| Compound | Space group | Method | Result |
|---|---|---|---|
| Ba3SrIrO6 | R-3c | DFT (r2SCAN) | rms atomic displacement of barium per Cartesian direction at 298 K 0.084 angstrom; rms atomic displacement of strontium per Cartesian direction at 298 K 0.079 angstrom; rms atomic displacement of iridium per Cartesian direction at 298 K 0.062 angstrom; rms atomic displacement of oxygen per Cartesian direction at 298 K 0.090 angstrom |
| AuCd-type MoPt | - | DFT (r2SCAN) | rms atomic displacement of molybdenum per Cartesian direction at 298 K 0.052 angstrom; rms atomic displacement of platinum per Cartesian direction at 298 K 0.052 angstrom |
| BaF₇P | P-1 | DFT (r2SCAN) | rms atomic displacement of barium per Cartesian direction at 298 K 0.116 angstrom; rms atomic displacement of phosphorus per Cartesian direction at 298 K 0.114 angstrom; rms atomic displacement of fluorine per Cartesian direction at 298 K 0.154 angstrom |
| alpha-zirconium(IV) fluoride | - | DFT (r2SCAN) | rms atomic displacement of zirconium per Cartesian direction at 298 K 0.060 angstrom; rms atomic displacement of fluorine per Cartesian direction at 298 K 0.095 angstrom |
| SrMnO3 | Pm-3m | r2SCAN+U | rms atomic displacement of strontium per Cartesian direction at 298 K 0.068 angstrom; rms atomic displacement of manganese per Cartesian direction at 298 K 0.050 angstrom; rms atomic displacement of oxygen per Cartesian direction at 298 K 0.086 angstrom |
| TlF3 | Pnma | DFT (r2SCAN) | rms atomic displacement of thallium per Cartesian direction at 298 K 0.084 angstrom; rms atomic displacement of fluorine per Cartesian direction at 298 K 0.111 angstrom |
| Ir₃Mn | Pm-3m | DFT (r2SCAN) | rms atomic displacement of manganese per Cartesian direction at 298 K 0.059 angstrom; rms atomic displacement of iridium per Cartesian direction at 298 K 0.054 angstrom |
| P₆Si₂Sr₅ | Pbam | r2SCAN+rVV10 | rms atomic displacement of strontium per Cartesian direction at 298 K 0.097 angstrom; rms atomic displacement of silicon per Cartesian direction at 298 K 0.085 angstrom; rms atomic displacement of phosphorus per Cartesian direction at 298 K 0.089 angstrom |
| L10 FeNi | P4/mmm | DFT (r2SCAN) | rms atomic displacement of iron per Cartesian direction at 298 K 0.075 angstrom; rms atomic displacement of nickel per Cartesian direction at 298 K 0.072 angstrom |
| Cl₆Cs₂Th | P-3m1 | r2SCAN+rVV10 | rms atomic displacement of cesium per Cartesian direction at 298 K 0.169 angstrom; rms atomic displacement of thorium per Cartesian direction at 298 K 0.129 angstrom; rms atomic displacement of chlorine per Cartesian direction at 298 K 0.182 angstrom |
| CuRhS₄Sn | Imma | DFT (r2SCAN) | rms atomic displacement of copper per Cartesian direction at 298 K 0.107 angstrom; rms atomic displacement of rhodium per Cartesian direction at 298 K 0.063 angstrom; rms atomic displacement of tin per Cartesian direction at 298 K 0.079 angstrom; rms atomic displacement of sulfur per Cartesian direction at 298 K 0.076 angstrom |
| CaCd2P2 | P-3m1 | DFT (r2SCAN) | rms atomic displacement of calcium per Cartesian direction at 298 K 0.102 angstrom; rms atomic displacement of cadmium per Cartesian direction at 298 K 0.106 angstrom; rms atomic displacement of phosphorus per Cartesian direction at 298 K 0.090 angstrom |
| Rb2Cd(CO3)2 | R-3m | DFT (r2SCAN) | rms atomic displacement of rubidium per Cartesian direction at 298 K 0.136 angstrom; rms atomic displacement of cadmium per Cartesian direction at 298 K 0.113 angstrom; rms atomic displacement of carbon per Cartesian direction at 298 K 0.113 angstrom; rms atomic displacement of oxygen per Cartesian direction at 298 K 0.142 angstrom |
| AlInMgS₄ | I-4 | DFT (r2SCAN) | rms atomic displacement of magnesium per Cartesian direction at 298 K 0.118 angstrom; rms atomic displacement of indium per Cartesian direction at 298 K 0.109 angstrom; rms atomic displacement of aluminum per Cartesian direction at 298 K 0.106 angstrom; rms atomic displacement of sulfur per Cartesian direction at 298 K 0.113 angstrom |
| AuMgRbSe₂ | Cmme | r2SCAN+rVV10 | rms atomic displacement of rubidium per Cartesian direction at 298 K 0.179 angstrom; rms atomic displacement of magnesium per Cartesian direction at 298 K 0.153 angstrom; rms atomic displacement of gold per Cartesian direction at 298 K 0.161 angstrom; rms atomic displacement of selenium per Cartesian direction at 298 K 0.145 angstrom |
| Zn2VN3 | Cmc21 | DFT (r2SCAN) | rms atomic displacement of zinc per Cartesian direction at 298 K 0.080 angstrom; rms atomic displacement of vanadium per Cartesian direction at 298 K 0.060 angstrom; rms atomic displacement of nitrogen per Cartesian direction at 298 K 0.074 angstrom |
| semi-Heusler copper manganese antimonide | - | DFT (r2SCAN) | rms atomic displacement of manganese per Cartesian direction at 298 K 0.109 angstrom; rms atomic displacement of copper per Cartesian direction at 298 K 0.097 angstrom; rms atomic displacement of antimony per Cartesian direction at 298 K 0.084 angstrom |
| ullmannite-type IrSbSe | P2₁3 | DFT (r2SCAN) | rms atomic displacement of iridium per Cartesian direction at 298 K 0.054 angstrom; rms atomic displacement of antimony per Cartesian direction at 298 K 0.059 angstrom; rms atomic displacement of selenium per Cartesian direction at 298 K 0.061 angstrom |
| Fe₂Ge₃Mn₃ | P6₃/mcm | DFT (r2SCAN) | rms atomic displacement of manganese per Cartesian direction at 298 K 0.090 angstrom; rms atomic displacement of iron per Cartesian direction at 298 K 0.076 angstrom; rms atomic displacement of germanium per Cartesian direction at 298 K 0.077 angstrom |
| InMgO₄V | P4₁22 | r2SCAN+U | rms atomic displacement of magnesium per Cartesian direction at 298 K 0.072 angstrom; rms atomic displacement of indium per Cartesian direction at 298 K 0.067 angstrom; rms atomic displacement of vanadium per Cartesian direction at 298 K 0.062 angstrom; rms atomic displacement of oxygen per Cartesian direction at 298 K 0.074 angstrom |
| MgO₅V₂ | Cmcm | r2SCAN+U | rms atomic displacement of magnesium per Cartesian direction at 298 K 0.086 angstrom; rms atomic displacement of vanadium per Cartesian direction at 298 K 0.070 angstrom; rms atomic displacement of oxygen per Cartesian direction at 298 K 0.101 angstrom |
| F₆PtZn | P-31c | DFT (r2SCAN) | rms atomic displacement of zinc per Cartesian direction at 298 K 0.089 angstrom; rms atomic displacement of platinum per Cartesian direction at 298 K 0.075 angstrom; rms atomic displacement of fluorine per Cartesian direction at 298 K 0.109 angstrom |
| AsLaOZn | R-3m | DFT (r2SCAN) | rms atomic displacement of lanthanum per Cartesian direction at 298 K 0.072 angstrom; rms atomic displacement of zinc per Cartesian direction at 298 K 0.100 angstrom; rms atomic displacement of arsenic per Cartesian direction at 298 K 0.082 angstrom; rms atomic displacement of oxygen per Cartesian direction at 298 K 0.087 angstrom |
| HgSbP | P3m1 | r2SCAN+rVV10 | rms atomic displacement of mercury per Cartesian direction at 298 K 0.133 angstrom; rms atomic displacement of antimony per Cartesian direction at 298 K 0.113 angstrom; rms atomic displacement of phosphorus per Cartesian direction at 298 K 0.115 angstrom |
| PdSn₄ | Ccce | DFT (r2SCAN) | rms atomic displacement of palladium per Cartesian direction at 298 K 0.099 angstrom; rms atomic displacement of tin per Cartesian direction at 298 K 0.113 angstrom |
| Mg₂PtSr | Cmcm | DFT (r2SCAN) | rms atomic displacement of strontium per Cartesian direction at 298 K 0.112 angstrom; rms atomic displacement of magnesium per Cartesian direction at 298 K 0.111 angstrom; rms atomic displacement of platinum per Cartesian direction at 298 K 0.102 angstrom |
| Al₁₂Mo | Im-3 | DFT (r2SCAN) | rms atomic displacement of molybdenum per Cartesian direction at 298 K 0.057 angstrom; rms atomic displacement of aluminum per Cartesian direction at 298 K 0.086 angstrom |
| thorite (thorium(IV) silicate) | - | DFT (r2SCAN) | rms atomic displacement of thorium per Cartesian direction at 298 K 0.060 angstrom; rms atomic displacement of silicon per Cartesian direction at 298 K 0.062 angstrom; rms atomic displacement of oxygen per Cartesian direction at 298 K 0.084 angstrom |
| Cu₂GeK₂S₄ | P2/c | DFT (r2SCAN) | rms atomic displacement of potassium per Cartesian direction at 298 K 0.154 angstrom; rms atomic displacement of copper per Cartesian direction at 298 K 0.156 angstrom; rms atomic displacement of germanium per Cartesian direction at 298 K 0.101 angstrom; rms atomic displacement of sulfur per Cartesian direction at 298 K 0.115 angstrom |
| CsP₇ | Pbcm | r2SCAN+rVV10 | rms atomic displacement of cesium per Cartesian direction at 298 K 0.170 angstrom; rms atomic displacement of phosphorus per Cartesian direction at 298 K 0.149 angstrom |
| Co₃Ni₂O₈ | P-1 | r2SCAN+U | rms atomic displacement of nickel per Cartesian direction at 298 K 0.062 angstrom; rms atomic displacement of cobalt per Cartesian direction at 298 K 0.053 angstrom; rms atomic displacement of oxygen per Cartesian direction at 298 K 0.066 angstrom |
| fluorite-type cobaltous fluoride | - | r2SCAN+U | rms atomic displacement of cobalt per Cartesian direction at 298 K 0.076 angstrom; rms atomic displacement of fluorine per Cartesian direction at 298 K 0.099 angstrom |